We ran DFT-r2SCAN on titanium aluminide (TiAl) (P4/mmm) (L1₀, uniaxial tension along [100], other stresses relaxed) (remark: run without spin, though a magnetic state lies lower at the highest stress; past the first instability in r2SCAN) and found that its shortest Ti-Ti distance (among the unstrained crystal's neighbours, at the highest stress) is 3.09 Å, its longest Ti-Ti distance (among the unstrained crystal's neighbours, at the highest stress) is 3.09 Å, its shortest Al-Al distance (among the unstrained crystal's neighbours, at the highest stress) is 3.09 Å, its longest Al-Al distance (among the unstrained crystal's neighbours, at the highest stress) is 3.09 Å, its shortest Ti-Al distance (among the unstrained crystal's neighbours, at the highest stress) is 2.71 Å and its longest Ti-Al distance (among the unstrained crystal's neighbours, at the highest stress) is 2.95 Å.